DFT results

Al1 Ru2 Th1 (Fm-3m) by r2SCAN => crystallographic density D$_{x}$ 10.77 g cm⁻³, E$_{hull}$ (compound itself excluded from the hull) 154 meV atom⁻¹, crystal binding energy relative to isolated atoms 6.00 eV atom⁻¹, total density of states (TDOS) at E$_{F}$ 0.48 per eV per atom
Bi1 Br1 I2 (Pnma) by r2SCAN+D3, averaged at 300 K => average hole effective mass 1.77 m0
Mg1 Na2 P1 (P4/nmm) by r2SCAN => total magnetic moment per atom 0.00 μ_B/atom
O1 Pd1 Ti3 (Pm-3m) by r2SCAN+rVV10 => crystallographic density D$_{x}$ 6.55 g cm⁻³, E$_{hull}$ (compound itself excluded from the hull) 37 meV atom⁻¹, crystal binding energy relative to isolated atoms 5.83 eV atom⁻¹, total density of states (TDOS) at E$_{F}$ 0.75 per eV per atom
TiWSb2O8 (P1) by r2SCAN+rVV10 => ΔE$_{f}$ -2.24 eV atom⁻¹
Cd2Si2SbAs3 (C2) by HSE06 => ΔE$_{f}$ -0.12 eV atom⁻¹
Cs2 O2 (Immm) by PBEsol, on the structure from HSE06, of the electrons alone, at long wavelengths => n (PBEsol) 1.791, birefringence at the GGA-PBEsol level 0.009
Pb6 Sn1 (R-3m) by PBEsol => ω$_{log}$ 5.3 meV, intrinsic London penetration depth 34 nm, ξ$_{clean}$ 142 nm, Fermi-surface variation of the superconducting energy gap Δ 42 %, λ⟨ω²⟩ 46 meV²
Sc2Se2BrCl (Pmm2) by a calculation of effective masses (r2SCAN on HSE06+D3's structure, without spin-orbit coupling) => average hole effective mass 0.57 m0, m*$_{DOS}$,e 1.79 m0, minimum directional electron effective mass 1.23 m0, m*$_{e}$ along the heaviest axis 1.69 m0, energy of the next band above the CBM at the same k-point, relative to the CBM 0.05 eV, density of states effective mass of holes m$_{dh}$ 1.61 m0
ZnAl2GeP4 (P2221) by r2SCAN+rVV10 => crystallographic density D$_{x}$ 3.27 g cm⁻³, crystal binding energy relative to isolated atoms 3.92 eV atom⁻¹
Al1 O6 Rb1 Si2 (C222$_{1}$) by r2SCAN => ΔE$_{f}$ -3.03 eV atom⁻¹
Br1 C1 Mg1 Y1 (P-3m1) by HSE06+D3 => ΔE$_{f}$ -0.93 eV atom⁻¹
H1 Sb1 Sr1 Zn1 (P3m1) by r2SCAN+rVV10 => ΔE$_{f}$ -0.76 eV atom⁻¹
Ba1 Na4 P2 (R-3m) by DD-r2SCANH with spin-orbit coupling => energy by which the lowest direct gap exceeds the band gap with the DD-r2SCANH functional 0.01 eV
As1 Cd4 Cl1 Se2 (Pm) by r2SCAN+rVV10 => larger of the average electron and hole effective masses 0.45 m0
BaHg7Te (I4/mmm), no spin by r2SCAN+rVV10 => ΔE$_{f}$ -0.40 eV atom⁻¹
B2 O6 Rb1 V1 (Pmn2$_{1}$) by r2SCAN, for one domain at 0 K => unsigned longitudinal piezoelectric modulus d in the c direction 1.8 pC/N
Rb3BaSbTe (P-6m2) by r2SCAN+rVV10 => volume per atom 40.4 Å3/atom
Ag4 Cs1 Sb2 (Cmmm) by r2SCAN => total magnetic moment per atom 0.00 μ_B/atom
B2 O6 Sn1 Zr1 (R-3) by r2SCAN => hole effective mass in the heaviest direction 1.82 m0, separation ΔE between the top valence band and the next lower band at the hole band edge 1.52 eV, minimum interband spacing to the next-higher band over near-edge electron states 0.11 eV, minimum energy spacing between the highest and second-highest valence bands near the band edge 1.27 eV, energy of the lowest opposite-spin conduction state above the conduction band minimum 0.00 eV, absolute VBM offset between spin channels 0.00 eV
As2 Ga1 Li1 Mg1 (Fdd2) by r2SCAN => smallest direct gap of the r2SCAN band structure underlying the model 1.52 eV
Al2 Ga1 Ir4 Mg1 (P4/mmm) by r2SCAN => ΔE$_{f}$ -0.80 eV atom⁻¹
Cd1 F4 Rb2 (I4/mmm), gap: HSE06, wavelength: 589, thickness: 500 by r2SCAN+rVV10 with independent particles and HSE06's gap => ion-clamped dielectric constant within the independent-particle approximation (IPA) 2.16
elpasolite-type (NH$_{4}$)$_{2}$NaAlF$_{6}$ by HSE06 => calculated direct band gap 9.07 eV
Cs1 Ge2 I6 Tl1 (R3) by r2SCAN+rVV10 => m*$_{DOS}$,e 0.58 m0, minimum directional electron effective mass 0.26 m0, m*$_{e}$ along the heaviest axis 0.54 m0, energy of the next band above the CBM at the same k-point, relative to the CBM 0.20 eV, density of states effective mass of holes m$_{dh}$ 0.16 m0, hole effective mass in the lightest direction 0.15 m0
In3 Li1 (I4/mmm) by r2SCAN, from the optical spectrum => ω$_{p}$,intra 8.19 eV
Ag1 Cd3 Lu1 Se5 (P3m1) by DD-RSH-CAM with spin-orbit coupling => offset of the lowest direct gap above the band gap calculated with DD-RSH-CAM 0.00 eV
Ca1 In5 N2 (P-3m1) by r2SCAN+rVV10 => volume per atom 19.9 Å3/atom
wurtzite CdTe by r2SCAN => static relative permittivity 10.4; vs measured: CdTe (zincblende, F-43m): static permittivity 10.2 (300 K)
N2 Sr1 Zr1 (R-3m) by r2SCAN => static relative permittivity 178.1
Cl1 F6 I2 Ta1 (P2$_{1}$2$_{1}$2) by HSE06 => calculated E$_{g}$ 2.25 eV
Li2 Mg4 O5 (R-3m) by HSE06 => volume per atom 8.9 Å3/atom